Crystal & Method & Energy per unit interface area [J m-2] \\
\hline
TiP/ZnO(101̄0) Schottky junction & r²SCAN & -0.97 \\
YB₁₂/GaN(0001̄) Schottky junction & r²SCAN & 1.21 \\
VGe₂/diamond(111) Schottky junction & r²SCAN & 2.52 \\
Cr3Si on In2AsP(001) & r²SCAN & 1.46 \\